DFT results

hexagonal K3Bi (space group P63/mmc, hexagonal) by r2SCAN+rVV10 => bulk modulus 13 GPa
hexagonal Ti6GaPb (space group P-6m2, hexagonal) by GGA-PBE => bulk modulus 113 GPa
tetragonal Ti3NbAl2 (space group I4/mmm, tetragonal) by r²SCAN => bulk modulus 131 GPa
tetragonal HfCuGe (space group I4/mmm, tetragonal) by r²SCAN => bulk modulus 148 GPa